DFT results

compound  system  method  remark  result
α-cristobalite SiO2(101) with a surface NH2 density of 4.9 nm⁻²  etch step (*O)3Si(NH2) + HF(g) + H2O(g) → (*O)3SiF + H2O(g) + NH3(g) (HF replacing NH2, with H2O as the proton's relay), 1.63 nm² surface cell  transition-state theory on HSE06-D3(BJ)//r2SCAN+rVV10  r2SCAN+rVV10 missed its lab check on barriers; the surface is metastable, as it has a lower form  log10 of the rate constant of crossing the barrier in s⁻¹ (from the adsorbed state, 25 °C) -2.4; log10 of the rate constant of crossing the barrier in s⁻¹ (from the adsorbed state, 250 °C) 3.7; log10 of the rate constant of crossing the barrier in s⁻¹ (from the adsorbed state, 600 °C) 6.9
otherwise clean Si(001)-2×1 at ε∥ = +1.5%  reaction SiH2Cl* → SiHCl* + H* (decomposition of an adsorbed fragment; the group's H moves to a surface Si atom that is two bonds from its site) at the two atoms of one dimer (Si-SiH2Cl and Si-Cl), 2.44 nm² surface cell  transition-state theory on r2SCAN+rVV10  this method missed its lab check on barriers; a bare dimer is flat rather than buckled in some state; a spin crossing wasn't calculated; on this stretched face a flat dimer may be lower; the reference surface relaxed to a lower form  log10 of the rate constant of crossing the barrier in s⁻¹ (400 °C) 6.8; log10 of the rate constant of crossing the barrier in s⁻¹ (600 °C) 8.2; log10 of the rate constant of crossing the barrier in s⁻¹ (800 °C) 9.2; log10 of the rate constant of crossing the barrier in s⁻¹ (1000 °C) 9.8